formula, space group, case, functional, remark, surface energy σ [J/m^2]
ZrMoC2, P63/mmc, (10-10) surface, r2SCAN, -, 2.81
hafnium ruthenium palladium arsenide (Hf2RuPdAs2), I-42d, (211) face, r2SCAN, may be polar, 1.85
gold bismuth antimonide (Au5Bi2Sb4), P-3m1, (10-10) face, r2SCAN+D4, -, 0.52
AcO, P3m1, (0001) surface, r2SCAN+rVV10, -, 0.57
K2 O9 Si3 Ti1(10-11) surface, P63/m, -, r2SCAN, -, 0.97
Al2SbAs, Pmn21, (100) surface, r2SCAN, -, 0.59
Co2 Hf1 Li2 Si2 Zr1(113) surface, P-4m2, spin polarization neglected, r2SCAN, -, 1.92
titanium vanadium oxide (TiVO4), P21/m, (011) face, r2SCAN+rVV10, -, 0.81